| formula | space group | case | theory | remark | result |
|---|---|---|---|---|---|
| a-Sc₂O₃ | - | one He atom, at one cell's lowest site, centred 2.06 Å from the nearest atom of the undisturbed glass, closest contact He to Sc 2.29 Å | PBE0-D3(BJ) on r2SCAN+rVV10 geometries | not checked against measurements; a learned potential made the glass | E_sol (vs. free gas, < 0 if bound) 0.48 eV |
| boron-doped amorphous silica (4 B per 15 Si, Si₃₀B₈O₇₂ supercell) | - | one CO2 molecule, at one cell's lowest site, centred 2.96 Å from the nearest atom of the undisturbed glass, closest contact O to B 2.79 Å | rev-vdW-DF2 on r2SCAN+rVV10 geometries | not checked against measurements; the glass is a bond-switching model | E_sol (vs. free gas, < 0 if bound) -0.45 eV |
| Ti₂AlN | P6₃/mmc | interstitial Au atom | optB86b-vdW on r2SCAN geometries | not checked against measurements | solution energy of Au relative to bulk Au 1.47 eV |
| interstitial Pt in a-SiCN:H with 39 at.% H | - | charge +2, Fermi level at mid-gap, mean over cells' lowest sites | DD-PBE0 on r2SCAN geometries | not checked against measurements; the glass is a bond-switching model; the glass settled further in some cells | solution energy (atomic Pt reference) -1.54 eV |
| W | Pm-3n | S trapped at a vacancy, the lowest of the inequivalent W sites, S next to 8 W, including the vacancy's formation, S taken from H2S with release of H2 | RPBE on rescaled r2SCAN geometries | not checked against measurements | energy of solution ΔE_sol (ZPE not included) 2.44 eV; energy of solution corrected for zero-point vibrations using r2SCAN frequencies 2.36 eV |
| a-CaMgSi₂O₆ | - | one N2 molecule, at one cell's lowest site, centred 2.45 Å from the nearest atom of the undisturbed glass, closest contact N to O 2.63 Å | rev-vdW-DF2 on r2SCAN+rVV10 geometries | not checked against measurements; a learned potential made the glass | E_sol (vs. free gas, < 0 if bound) 0.25 eV |
| Ru₂Al₃ | I4/mmm | Pt incorporated on the Ru sublattice | r²SCAN | not checked against measurements | defect formation energy of dissolved Pt, chemical potentials fixed by bulk Pt and bulk Ru -0.92 eV |
| Mo₂C (dimolybdenum carbide) | Pbcn | interstitial Ge atom | PBEsol on r2SCAN geometries | not checked against measurements | solution energy of Ge relative to bulk Ge 4.74 eV |
| Pd₂Si (palladium silicide) | P-62m | Mg incorporated on the Pd sublattice, the lowest of the inequivalent sites | r²SCAN | not checked against measurements | defect formation energy of dissolved Mg, chemical potentials fixed by bulk Mg and bulk Pd 0.06 eV |
| NbSi2 | P6222 | Cu on Nb's site | RPBE on r2SCAN geometries | not checked against measurements | defect formation energy of dissolved Cu, chemical potentials fixed by bulk Cu and bulk Nb 3.19 eV |
| ZrSi₂ (zirconium disilicide) | Cmcm | Pt incorporated on the Zr sublattice, rich limits set by the pure elements or spontaneous vacancies, ignoring other compounds | PBEsol on r2SCAN geometries | not checked against measurements | dissolution energy of Pt from bulk Pt (Zr-rich) 2.64 eV; dissolution energy of Pt from bulk Pt (Si-rich) 0.36 eV |
| one Ag atom inserted into an a-C:H network containing 36% hydrogen | - | charge +1, Fermi level at mid-gap, mean over cells' lowest sites | r²SCAN | not checked against measurements; the glass is a bond-switching model | solution energy relative to bulk Ag 2.30 eV; solution energy (atomic Ag reference) -0.57 eV |
| RuAl (ruthenium aluminide) | Pm-3m | Ir incorporated on the Ru sublattice | r²SCAN | not checked against measurements | defect formation energy of dissolved Ir, chemical potentials fixed by bulk Ir and bulk Ru -0.94 eV |
| TaSi₂ (tantalum disilicide) | P6₂22 | V_Ta–N complex, N next to 4 Si, including the vacancy's formation, N taken from N2 gas, removed Ta referred to the pure element | r2SCAN+rVV10 on rescaled r2SCAN geometries | not checked against measurements | energy of solution ΔE_sol (ZPE not included) 4.11 eV; energy of solution corrected for zero-point vibrations using r2SCAN frequencies 4.13 eV |
| TaC (tantalum carbide) | Fm-3m | interstitial Ir atom | optB86b-vdW on r2SCAN geometries | not checked against measurements; it pushes an atom of C off its site | solution energy of Ir relative to bulk Ir 9.08 eV |
| Nb (niobium) | Im-3m | Cl bound to a monovacancy, Cl next to 5 Nb, including the vacancy's formation, Cl taken from Cl2 gas | r²SCAN | not checked against measurements | energy of solution ΔE_sol (ZPE not included) 0.90 eV; ZPE-corrected solution energy 0.92 eV |
| Ni₂Al₃ | P-3m1 | La incorporated on the Al sublattice, the lowest of the inequivalent sites, rich limits set by the pure elements or spontaneous vacancies, ignoring other compounds | optB86b-vdW on r2SCAN geometries | not checked against measurements | dissolution energy of La from bulk La (Ni-rich) 1.41 eV; dissolution energy of La from bulk La (Al-rich) 2.44 eV |
| Pd interstitial in a-TaC | - | relaxed from the largest voids, mean over sites | RPBE on r2SCAN geometries | not checked against measurements; a learned potential made the glass; the glass settled further at some sites | solution energy relative to bulk Pd -0.36 eV |
| a-SnO₂ | - | one H2O molecule, at one cell's lowest site, centred 1.99 Å from the nearest atom of the undisturbed glass, closest contact H to O 1.45 Å | PBE0-D3(BJ) on r2SCAN+rVV10 geometries | not checked against measurements; a learned potential made the glass; for the intact gas, which may also react with the glass | E_sol (vs. free gas, < 0 if bound) 0.05 eV |
| an extra Ag atom in amorphous ZrSiO4 | - | charge +2, Fermi level at mid-gap, mean over cells' lowest sites | r²SCAN | not checked against measurements; a learned potential made the glass | solution energy relative to bulk Ag 2.48 eV; solution energy (atomic Ag reference) -0.39 eV |
| Au (gold) | Fm-3m | Be at a substitutional site | r²SCAN | not checked against measurements | solution energy of Be relative to bulk Be 0.43 eV |
| Ir interstitial in a-Y₂Si₂O₇ | - | charge +2, Fermi level at mid-gap, mean over cells' lowest sites | HSE06 on r2SCAN geometries | not checked against measurements; a learned potential made the glass; the glass settled further in some cells | solution energy (atomic Ir reference) -3.04 eV |
| an extra La atom in amorphous Ta75Si25 | - | relaxed from the largest voids, mean over sites | RPBE on r2SCAN geometries | not checked against measurements; a learned potential made the glass | solution energy relative to bulk La 2.99 eV |
| RhAl (rhodium aluminide) | Pm-3m | W incorporated on the Rh sublattice, rich limits set by the pure elements or spontaneous vacancies, ignoring other compounds | optB86b-vdW on r2SCAN geometries | not checked against measurements | dissolution energy of W from bulk W (Rh-rich) 2.80 eV; dissolution energy of W from bulk W (Al-rich) 1.07 eV |